Calculated properties

Task: estimate the rev-vdW-DF2 result for the reaction Mo(C6H6)(CO)3* → Mo(cyclo[CCHCHCHCHCH])(CO)3* + H* on Mo(110) precovered with 9.1 NH per nm² (1.75 nm² cell) (remark: this method missed its lab check on clean surfaces' barriers; the barrier may be too high, as the path starts above the reactants' lowest state; counts from the reactant's rearranged layer; the top may be too high, as its layer is in a higher form than the reactant's; it binds differently on the clean surface).
Answer: ΔE_TS relative to the clean surface (gas-phase reference for both) 1.90 eV

Q: What does RPBE//rev-vdW-DF2 give for the reaction CH3OH* → CH3* + OH* on Rh(211) precovered with 1.7 hfac per nm² (1.78 nm² cell, hfac: hexafluoroacetylacetonate) (remark: the layer has a lower arrangement that the search missed; the search may have missed a lower arrangement of the layer; the clean surface's cell may differ in width)?
A: The ΔE_TS relative to the clean surface (gas-phase reference for both) is -0.30 eV.

Q: What does r²SCAN+rVV10//rev-vdW-DF2 give for the reaction Ir(CH2CHCHCH2)(Cp)* → Ir(CH2CHCHCH2)* + (Cp)* on Ir(111) precovered with 7.4 O per nm² (slab cell with a surface area of 1.61 nm²) (remark: the same calculation in rev-vdW-DF2 missed its lab check on clean surfaces' barriers; DFT didn't follow the whole path; the clean surface's value is doubtful; it binds differently on the clean surface)?
A: The ΔE_TS relative to the clean surface (gas-phase reference for both) is 0.59 eV.

Q: What does optB88-vdW//rev-vdW-DF2 give for the surface reaction CH₃CH₂I* → CH₃CHI* + H* over Ru(0001) in the presence of 2.5 adsorbed acac groups per nm² (1.59 nm² cell, acac: acetylacetonate) (remark: the same calculation in rev-vdW-DF2 missed its lab check on clean surfaces' barriers; the barrier may be too high, as the path starts above the reactants' lowest state; the clean surface's cell may differ in width; the clean surface's value is doubtful)?
A: The ΔE_TS relative to the clean surface (gas-phase reference for both) is 1.33 eV.

Task: estimate the optB88-vdW//rev-vdW-DF2 result for the dissociation of adsorbed Ni(CH₂CHCH₂)₂ into adsorbed Ni(CH₂CHCH₂) and CH₂CHCH₂ on the Ni/Si-terminated NiSi(111) surface bearing 5.2 Cl atoms per nm² (slab cell with a surface area of 1.16 nm²) (remark: the same calculation in rev-vdW-DF2 missed its lab check on clean surfaces' barriers; the layer rearranges into a higher form than its reference, and a lower one may exist; the search may have missed a lower arrangement of the layer; it binds differently on the clean surface).
Answer: ΔE_TS relative to the clean surface (gas-phase reference for both) 0.98 eV

Q: What does rev-vdW-DF2 give for the reaction Al(CH3)2Cl* → Al(CH3)2* + Cl* on Al/Ir-terminated IrAl(110) precovered with 9.8 F per nm² (1.02 nm² cell) (remark: this method missed its lab check on clean surfaces' barriers; the layer has a lower arrangement that the search missed; the saddle has no imaginary mode on a rigid slab; the surface itself rearranges; the layer rearranges into a higher form than its reference, and a lower one may exist; the search may have missed a lower arrangement of the layer; may include a further rebuilding of the surface; it binds differently on the clean surface; the clean surface's value is doubtful)?
A: The ΔE_TS relative to the clean surface (gas-phase reference for both) is -1.06 eV.

Task: estimate the optB88-vdW//rev-vdW-DF2 result for the reaction Ru(acac)2(CO)2* → Ru(CH3C(O)CC(CH3)O)(acac)(CO)2* + H* on Al-terminated RuAl(100) precovered with 22.3 Ru per nm² (1.61 nm² cell, acac: acetylacetonate) (remark: the same calculation in rev-vdW-DF2 missed its lab check on clean surfaces' barriers; the program warned about an electronic state; the search may have missed a lower arrangement of the layer; the clean surface was searched harder than the layer; it binds differently on the clean surface).
Answer: ΔE_TS relative to the clean surface (gas-phase reference for both) -0.93 eV

Q: What does r²SCAN+rVV10//rev-vdW-DF2 give for the reaction Si2Cl6* → SiCl2SiCl3* + Cl* on Si-terminated tetragonal MoSi2(112) precovered with 3.0 (Cp) per nm² (slab cell with a surface area of 1.65 nm²) (remark: the same calculation in rev-vdW-DF2 missed its lab check on clean surfaces' barriers; the layer rearranges into a higher form than its reference, and a lower one may exist; the search may have missed a lower arrangement of the layer; the clean surface's cell may differ in width; the clean surface's value is doubtful; it binds differently on the clean surface)?
A: The ΔE_TS relative to the clean surface (gas-phase reference for both) is 0.65 eV.

Task: estimate the r²SCAN+rVV10//rev-vdW-DF2 result for the reaction Al(CH3)2Cl* → Al(CH3)2* + Cl* on Al-terminated θ-CuAl2(001) precovered with 2.2 hfac per nm² (1.83 nm² cell, hfac: hexafluoroacetylacetonate) (remark: the same calculation in rev-vdW-DF2 missed its lab check on clean surfaces' barriers; the layer has a lower arrangement that the search missed; the surface itself rearranges; counts from the reactant's rearranged layer; the top may be too high, as its layer is in a higher form than the reactant's; the search may have missed a lower arrangement of the layer; it binds differently on the clean surface; the clean surface's cell may differ in width).
Answer: ΔE_TS relative to the clean surface (gas-phase reference for both) 0.21 eV

Q: What does optB88-vdW//rev-vdW-DF2 give for RuF₅* dissociating into RuF₄* and F* on Ru/Si-terminated RuSi (CsCl type) (110) precovered with 16.5 Ru per square nanometre (slab cell with a surface area of 0.97 nm²) (remark: the same calculation in rev-vdW-DF2 missed its lab check on clean surfaces' barriers; the clean surface's value is doubtful)?
A: The ΔE_TS relative to the clean surface (gas-phase reference for both) is -1.25 eV.

Q: What does optB88-vdW//rev-vdW-DF2 give for the elementary step SiH₃N(CH₃)₂* → N(CH₃)₂* + SiH₃* on the Si-terminated C54-TiSi₂(111) slab bearing 17.6 Ti per nm² (slab cell with a surface area of 1.36 nm²) (remark: the same calculation in rev-vdW-DF2 missed its lab check on clean surfaces' barriers; the program warned about an electronic state; the clean surface's value is doubtful)?
A: The ΔE_TS relative to the clean surface (gas-phase reference for both) is -1.83 eV.

Task: estimate the r²SCAN+rVV10//rev-vdW-DF2 result for H elimination from adsorbed SiH₂I₂ to adsorbed SiHI₂ on Si-terminated PtSi(011) (lattice axes b < a < c) carrying 5.1 F/nm² (slab cell with a surface area of 1.58 nm²) (remark: the same calculation in rev-vdW-DF2 missed its lab check on clean surfaces' barriers; it binds differently on the clean surface).
Answer: ΔE_TS relative to the clean surface (gas-phase reference for both) 0.21 eV